DFT results

| Crystal | Space group | Case | Functional | Remark | Binding energy (of the most stable configuration found, positive if they attract) [eV] |
|---|---|---|---|---|---|
| Mo | Im-3m | F_Mo–N_i pair (with F off-center), periodic simulation cell of 108 sites | DFT-r2SCAN | not checked against measurements; may include binding to the vacancy beside F; the interaction reaches far, so further shells and periodic images may matter | 1.903 |